orthorhombic SrNiIn₄ in Cmcm, no. 63, (110) surface, 8.6 Å film; HSE06; work function: 3.39 eV